DFT results

Formula & Symmetry & Theory & Result \\
\hline
tetragonal Sc$_2$PtAu & P4/mmm, No. 123 & r2SCAN meta-GGA & unscreened plasma energy of free electrons 6.52 eV; least unscreened plasma energy over polarisations 6.41 eV; lowest plasmon 11.86 eV; plasmonic quality −ε1/ε2 at 633 nm 0.89; sunlight absorbed by an opaque piece 37 %; daylight through a 10 nm film 62 % \\
HfTi2C & R-3m & r2SCAN meta-GGA & unscreened plasma energy of free electrons 3.39 eV; least unscreened plasma energy over polarisations 3.30 eV; lowest plasmon 16.80 eV; sunlight absorbed by an opaque piece 47 %; daylight through a 10 nm film 35 %; width of hyperbolic range 0.00 eV \\
monoclinic CaNi$_3$ZnAl & P2/m, No. 10 & r2SCAN meta-GGA & unscreened plasma energy of free electrons 4.53 eV; least unscreened plasma energy over polarisations 3.62 eV; lowest plasmon 13.05 eV; plasmonic quality −ε1/ε2 at 633 nm 0.36; sunlight absorbed by an opaque piece 36 %; daylight through a 10 nm film 29 % \\
cubic SrNiSi & P2$_1$3, No. 198 & r2SCAN meta-GGA & unscreened plasma energy of free electrons 2.45 eV; lowest plasmon 13.10 eV; sunlight absorbed by an opaque piece 46 %; daylight through a 10 nm film 24 %; mean interband ε2 from 800 to 2500 nm 28 \\
tetragonal ScMg$_4$Cu$_5$ & P4/mmm, No. 123 & r2SCAN meta-GGA & unscreened plasma energy of free electrons 6.60 eV; least unscreened plasma energy over polarisations 6.17 eV; lowest plasmon 12.65 eV; plasmonic quality −ε1/ε2 at 633 nm 1.0; sunlight absorbed by an opaque piece 23 %; daylight through a 10 nm film 29 % \\
tetragonal LaPdBeN & P4/nmm, No. 129 & r2SCAN meta-GGA & unscreened plasma energy of free electrons 4.66 eV; least unscreened plasma energy over polarisations 4.10 eV; lowest plasmon 11.37 eV; sunlight absorbed by an opaque piece 54 %; daylight through a 10 nm film 47 %; width of hyperbolic range 0.00 eV \\
tetragonal Sr$_2$MgPd$_3$Zn$_4$ & P$\bar{4}$m2, No. 115 & r2SCAN meta-GGA & unscreened plasma energy of free electrons 5.01 eV; least unscreened plasma energy over polarisations 4.72 eV; lowest plasmon 10.28 eV; plasmonic quality −ε1/ε2 at 633 nm 1.2; sunlight absorbed by an opaque piece 28 %; daylight through a 10 nm film 39 % \\
LaNiCuGe2 & P4/nmm & r2SCAN meta-GGA & unscreened plasma energy of free electrons 4.94 eV; least unscreened plasma energy over polarisations 3.85 eV; lowest plasmon 15.14 eV; plasmonic quality −ε1/ε2 at 633 nm 0.09; sunlight absorbed by an opaque piece 45 %; daylight through a 10 nm film 37 % \\
K3AgSe4 & Immm & r2SCAN+rVV10 & unscreened plasma energy of free electrons 2.48 eV; least unscreened plasma energy over polarisations 0.49 eV; lowest plasmon 1.85 eV; interband onset 1.05 eV; width of clear window above plasmon 0.81 eV; sunlight absorbed by an opaque piece 77 % \\
Sc3Ag4Al4 & Immm & r2SCAN meta-GGA & unscreened plasma energy of free electrons 4.04 eV; least unscreened plasma energy over polarisations 2.50 eV; lowest plasmon 12.59 eV; plasmonic quality −ε1/ε2 at 633 nm 0.33; sunlight absorbed by an opaque piece 41 %; daylight through a 10 nm film 38 % \\
Pd2PtGa & P4/mbm & r2SCAN meta-GGA & unscreened plasma energy of free electrons 4.42 eV; plasmonic quality −ε1/ε2 at 633 nm 0.12; sunlight absorbed by an opaque piece 38 %; daylight through a 10 nm film 18 %; width of hyperbolic range 0.00 eV; mean interband ε2 from 800 to 2500 nm 38 \\
tetragonal La$_2$CoAl$_4$Ge$_2$ & I4/mmm, No. 139 & r2SCAN meta-GGA & unscreened plasma energy of free electrons 2.89 eV; least unscreened plasma energy over polarisations 1.25 eV; lowest plasmon 14.72 eV; sunlight absorbed by an opaque piece 51 %; daylight through a 10 nm film 28 %; width of hyperbolic range 0.14 eV \\